According to DFT-PBEsol, a neutral C vacancy (site 1 of 2) in Hf4C3Sb (P63/mmc) (48-atom cell, from the pure elements) (remark: doubtful) has a formation energy E_f of 1.7 eV. According to SOGGA, a neutral vacancy on the N sublattice in ZnSr3N (Pm-3m, cubic) (35-atom supercell, elemental reference states) (remark: doubtful: it includes the strain energy of another functional's geometry) has a formation energy E_f of 1.0 eV. According to DFT-r2SCAN, a neutral vacancy on the Cr sublattice (site 2 of 4) in GaCr8Ta3 (P3m1, trigonal) (36-atom supercell, elemental reference states) has a formation energy E_f of 2.2 eV. At the DFT-r2SCAN level, a neutral P vacancy in In2Al2N3P (Pm) (32-atom cell, from the pure elements) shows a formation energy E_f of -0.8 eV. At the DFT-PBEsol level, neutral antisite Zn on the Mg sublattice (site 2 of 2) in ZnMgO2 (Cmmm, orthorhombic) (24-atom supercell, elemental reference states) shows a formation energy E_f of 2.9 eV. According to r²SCAN+D3(BJ)-ATM, a neutral Te interstitial in SrCuTeO6 (P312) (27-atom cell, from the pure elements) (remark: doubtful: it includes the strain energy of another functional's geometry) has a formation energy E_f of -3.9 eV. According to optB88-vdW, a neutral vacancy on the Si sublattice (site 4 of 9) in Sn2Ge5Si9 (P1, triclinic) (32-atom supercell, elemental reference states) (remark: doubtful: it includes the strain energy of another functional's geometry) has a formation energy E_f of 1.0 eV. At the HSE06+D3(BJ) level, a neutral vacancy on the Ti sublattice in TiHf2S2Se4 (P-3m1, trigonal) (36-atom supercell, elemental reference states) (remark: doubtful: it includes the strain energy of another functional's geometry) shows a formation energy E_f of 8.9 eV. At the DFT-PBEsol level, a neutral vacancy on the Al sublattice (next to 8 Ag and 4 Al) in Al5Ag2 (I4/mmm, tetragonal) (supercell of 35 atoms, under silver-rich conditions) (remark: doubtful) shows a formation energy E_f of 0.2 eV. According to DFT-PBEsol, a neutral vacancy on the Co sublattice (next to 10 Co and 2 Ni) in NiCo8 (I4/mmm, tetragonal) (supercell of 27 atoms, under cobalt-rich conditions) has a formation energy E_f of 2.0 eV. At the PET-OMat-S (machine-learned potential) level, a neutral vacancy on the Na sublattice (site 1 of 2) in MnPbNa2Cl6 (R3, rhombohedral) (30-atom supercell, elemental reference states) shows a formation energy E_f of 3.2 eV. According to optB86b-vdW, a neutral vacancy on the Pd sublattice (next to 6 Pd and 8 Sc) in Pd3Sc2Mg (P4/mmm, tetragonal) (24-atom supercell, elemental reference states) (remark: doubtful: it includes the strain energy of another functional's geometry) has a formation energy E_f of 2.3 eV. At the DFT-HSE06 level, a neutral La vacancy (next to 8 La and 4 Mg) in MgLa2Y (P4mm) (32-atom cell, from the pure elements) (remark: doubtful: it includes the strain energy of another functional's geometry) shows a formation energy E_f of 1.4 eV. At the DFT-r2SCAN level, a neutral vacancy on the Sr sublattice (next to 3 Ba, 7 Ca and 2 Sr) in Ca4Sr3Ba2 (C2/m, monoclinic) (36-atom supercell, elemental reference states) shows a formation energy E_f of 1.1 eV. At the r²SCAN-L level, a neutral Ta-on-Sc antisite in ScTaO4 (P2/m) (24-atom cell, from the pure elements) (remark: doubtful: it includes the strain energy of another functional's geometry) shows a formation energy E_f of 4.3 eV. According to DFT-HSE06, a neutral vacancy on the Cu sublattice in Al3CuNi2 (P21/m, monoclinic) (24-atom supercell, elemental reference states) (remark: doubtful: it includes the strain energy of another functional's geometry) has a formation energy E_f of 0.3 eV. According to DFT (LDA), a neutral vacancy on the Ag sublattice (next to 2 Ag, 6 In and 2 Sn) in SnIn5Ag3 (Cm, monoclinic) (27-atom supercell, elemental reference states) (remark: doubtful: it includes the strain energy of another functional's geometry) has a formation energy E_f of 0.2 eV. According to SevenNet-l3i5 (machine-learned potential), neutral antisite Ag on the Pd sublattice (site 4 of 4) in AgPd9Pt2 (P4/mmm, tetragonal) (24-atom supercell, elemental reference states) has a formation energy E_f of -0.1 eV. At the DFT-r2SCAN level, neutral antisite Ba on the K sublattice in HgBaKSb (F-43m, cubic) (32-atom supercell, elemental reference states) (remark: doubtful) shows a formation energy E_f of -0.4 eV. According to DFT-PBEsol, a neutral vacancy on the As sublattice in BeLiAs (P63mc, hexagonal) (72-atom supercell, elemental reference states) has a formation energy E_f of 4.1 eV. According to BEEF-vdW, neutral antisite Pt on the Cu sublattice in Cu2Pt5Nb (C2/m, monoclinic) (32-atom supercell, elemental reference states) (remark: doubtful: it includes the strain energy of another functional's geometry) has a formation energy E_f of 0.7 eV. According to r²SCAN+SOC, a neutral Ga vacancy (site 1 of 4) in La2NiGa10 (I4/mmm) (26-atom cell, from the pure elements) (remark: doubtful: it includes the strain energy of another functional's geometry) has a formation energy E_f of 0.5 eV. At the DFT-HSE06 level, a neutral vacancy on the Ba sublattice in ZrBaGeO5 (C2/c, monoclinic) (32-atom supercell, elemental reference states) (remark: doubtful: it includes the strain energy of another functional's geometry) shows a formation energy E_f of 10.0 eV. At the PET-MAD-S 1.6 (machine-learned potential) level, a neutral Ir-on-Ca antisite in CaIrSn3 (I4mm) (25-atom cell, from the pure elements) shows a formation energy E_f of 3.3 eV.